Simulation summary

According to r²SCAN, La3ZnAl3Ge2 in P-62m has an unscreened Drude plasma frequency ħω_p of 2.17 eV, a minimum unscreened plasma energy over polarizations of 2.07 eV, a lowest plasmon energy ħω_pl of 13.62 eV, an opaque-surface solar absorptance α_sol of 41 %, a light transmittance τ_v of a 10 nm layer of 15 % and a width of the photon-energy range with hyperbolic dispersion of 0.00 eV.
At the r²SCAN level, RhInGe in P-62m shows an unscreened Drude plasma frequency ħω_p of 4.04 eV, a minimum unscreened plasma energy over polarizations of 3.88 eV, a lowest plasmon energy ħω_pl of 16.01 eV, a −ε_1/ε_2 at 633 nm of 0.41, an opaque-surface solar absorptance α_sol of 38 % and a light transmittance τ_v of a 10 nm layer of 29 %.
At the r²SCAN level, Ag6Au2Sb in Immm shows an unscreened Drude plasma frequency ħω_p of 5.75 eV, a minimum unscreened plasma energy over polarizations of 5.07 eV, a −ε_1/ε_2 at 633 nm of 1.3, an opaque-surface solar absorptance α_sol of 26 %, a light transmittance τ_v of a 10 nm layer of 30 % and a width of the photon-energy range with hyperbolic dispersion of 0.00 eV.
According to r²SCAN, Au2AgAl in Imm2 has an unscreened Drude plasma frequency ħω_p of 6.67 eV, a minimum unscreened plasma energy over polarizations of 5.52 eV, a −ε_1/ε_2 at 633 nm of 1.1, an opaque-surface solar absorptance α_sol of 26 %, a light transmittance τ_v of a 10 nm layer of 28 % and a width of the photon-energy range with hyperbolic dispersion of 0.00 eV.
At the r²SCAN level, Y2MgPd2 in Immm shows an unscreened Drude plasma frequency ħω_p of 4.12 eV, a minimum unscreened plasma energy over polarizations of 3.14 eV, a lowest plasmon energy ħω_pl of 11.35 eV, a −ε_1/ε_2 at 633 nm of 0.59, an opaque-surface solar absorptance α_sol of 39 % and a light transmittance τ_v of a 10 nm layer of 40 %.
At the r²SCAN level, Ni2SnP in Pnma shows an unscreened Drude plasma frequency ħω_p of 4.54 eV, a minimum unscreened plasma energy over polarizations of 3.23 eV, a lowest plasmon energy ħω_pl of 18.65 eV, a −ε_1/ε_2 at 633 nm of 0.20, an opaque-surface solar absorptance α_sol of 39 % and a light transmittance τ_v of a 10 nm layer of 25 %.
According to r²SCAN, Ti3Co4In in R-3m has an unscreened Drude plasma frequency ħω_p of 2.40 eV, a minimum unscreened plasma energy over polarizations of 2.32 eV, a lowest plasmon energy ħω_pl of 15.01 eV, an opaque-surface solar absorptance α_sol of 47 %, a light transmittance τ_v of a 10 nm layer of 15 % and a width of the photon-energy range with hyperbolic dispersion of 0.00 eV.
At the r²SCAN level, Ni7AlSb2As2 in I4/mmm shows an unscreened Drude plasma frequency ħω_p of 4.30 eV, a minimum unscreened plasma energy over polarizations of 1.99 eV, a lowest plasmon energy ħω_pl of 18.30 eV, a −ε_1/ε_2 at 633 nm of 0.45, an opaque-surface solar absorptance α_sol of 34 % and a light transmittance τ_v of a 10 nm layer of 23 %.